Simulation summary

According to PBE0-D3(BJ)//ωB97X-D3(BJ), the gas-phase ion-pair formation e⁻ + Mo(allyl)(CO) → Mo(allyl)⁻ + CO⁺ + e⁻ (remark: not checked against measurements; a ground state's spin is unsure) has a thermodynamic energy threshold E_thr at 0 K of 15.04 eV.